- Li₂AmO₃ (#65): hybrid DFT (HSE06) calculated bandgap 1.07 eV
- LuCu2ScO2Se2 (P4mm): hybrid DFT (HSE06) calculated bandgap 2.29 eV